Simulation summary

AlNiRuTa (F-43m) was studied in DFT-HSE06, where its calculated electronic band gap equals 0.0 eV.
Within DFT-PBEsol, Ga2CuRh4Y (P4/mmm) is found to have a calculated electronic band gap of 0.0 eV.